Calculated properties

When the P42/nmc tetragonal polymorph of HfO2 with 1.56% of the anion sites substituted by N and 1.56% by F (Hf32O62NF supercell, cell shape and volume relaxed to zero stress) is calculated with r²SCAN+rVV10, the mean bond length of nitrogen atoms is 2.111 Å.